| compound | symmetry | theory | remark | formation energy [eV atom⁻¹] |
|---|---|---|---|---|
| Ga7AlS8 | P3m1, trigonal | LDA | doubtful: it includes the strain energy of another functional's geometry | -0.76 |
| SrCuAgSiSSe3 | P1, triclinic | GGA-PBEsol | - | -0.77 |
| MgAs4O8 | P-1, triclinic | r²SCAN | - | -1.34 |
| HfTiCu4In2 | P4/mmm | AM05 | - | -0.17 |
| K2I3Br | C2/m | HSE06 | - | -1.14 |
| ZrCo2As2 | I4/mmm | HSE06 | - | -0.48 |
| CdSnAsSb | R3m, rhombohedral | GGA-PBEsol | - | -0.02 |
| RbSbTe2 | R3m | PET-MAD-S 1.6 (machine-learned potential) | - | -0.62 |